Compound	Symmetry	Theory	Result	observed
MnPtAu2	I4/mmm	PBE	density 16.23 g/cm³; energy above competing phases 104 meV/atom; cohesive energy 4.01 eV/atom; states at Fermi level 0.33 per eV per atom	-
MnGa2	Cmmm	r2SCAN+rVV10	density 7.27 g/cm³; cohesive energy 3.31 eV/atom; states at Fermi level 0.318 per eV per atom	-
MgNi8	I4/mmm	r2SCAN	density 8.25 g/cm³; energy above competing phases 59 meV/atom; cohesive energy 4.32 eV/atom; states at Fermi level 1.03 per eV per atom	-
BaMnS2	Cmcm	r2SCAN+rVV10	density 4.27 g/cm³; cohesive energy 4.78 eV/atom	BaMnS2 (SrZnO2 type, Pnma): density = 4.19 g/cm³ (X-ray diffraction)
SiC$_2$F$_5$	P1	r2SCAN+rVV10	density 2.33 g/cm³; energy above competing phases 54 meV/atom; cohesive energy 5.47 eV/atom	-
Sc3Ir2	R-3	r2SCAN	density 8.89 g/cm³; energy above competing phases 76 meV/atom; cohesive energy 6.15 eV/atom; states at Fermi level 0.50 per eV per atom	-
MnNi$_3$CuGa	C2	r2SCAN	density 8.70 g/cm³; cohesive energy 4.17 eV/atom; states at Fermi level 0.409 per eV per atom	-
PdPtTeO6	P312	r2SCAN	density 8.12 g/cm³; cohesive energy 3.97 eV/atom	-